Calculated properties

compound & symmetry & system & theory & remark & result & experiment \\
\hline
CaP$_{4}$ & P2$_{1}$/c & (010)-oriented surface, 7.7 Å slab & LDA & - & IP 4.51 eV & - \\
Gd$_{2}$AgZn & P4/mmm & (110)-oriented surface, 10.1 Å slab & HSE06 & - & WF 3.22 eV & - \\
Ta$_{3}$B$_{4}$ & Immm & strontium substitutional on tantalum (Sr$_\text{Ta}$) (7-fold site), 1/15 substitution & r²SCAN & - & substitution energy 5.64 eV & - \\
InSnSb & P6$_{3}$mc & (11$\bar{2}$0)-oriented surface, 8.5 Å slab & LDA & - & WF 4.33 eV & - \\
Sc$_{2}$MnNiO$_{6}$ & P2$_{1}$/c & (010)-oriented surface, 5.3 Å slab & HISS & not the ground state & EA 4.02 eV & - \\
CaLa$_{2}$Pd$_{2}$ & P4/mbm & (101)-oriented surface, 12.7 Å slab & HISS & - & DOS near E$_{F}$ (about ±0.2 eV) 0.705 states/eV per atom & - \\
β-cobalt monoaluminide & - & cadmium substitutional on aluminum (Cd$_\text{Al}$), 1/16 substitution & rev-vdW-DF2 & doubtful: it includes the strain energy of another functional's geometry & substitution energy 2.54 eV & - \\
barium metatitanate & C2/m & neutral oxygen-site vacancy (V$_\text{O}$) (site 3 of 3), supercell of 30 atoms & DD-r2SCANH & - & computed width of the largest electronic gap close to E$_{F}$ 3.007 eV; computed ε(lowest unoccupied) − ε(highest occupied) 2.578 eV; net μ$_{spin}$ per cell 2 μ_B; largest on-site spin moment 0.594 μ_B & BaTiO3 (perovskite): band gap = 3.2 eV (approximate, undoped) \\
tungsten diarsenide & C2/m & - & TM & - & DOS near E$_{F}$ (about ±0.4 eV) 0.403 states/eV per atom & - \\
Sr$_{2}$Pd$_{3}$AuGa$_{4}$ & P$\bar{4}$m2 & - & r2SCAN+SOC & - & DOS near E$_{F}$ (about ±0.4 eV) 0.478 states/eV per atom & - \\
dititanium nitride & P$\bar{3}$1m & (10$\bar{1}$1)-oriented surface, 9.7 Å slab & r²SCAN & - & WF 2.97 eV & - \\
Cd3Hg2S4Se & F222 & Zn substituting for Cd (site 2 of 2), 1 in 9 & LC-ωPBE & - & computed width of the largest electronic gap close to E$_{F}$ 5.711 eV; computed ε(lowest unoccupied) − ε(highest occupied) 5.711 eV & - \\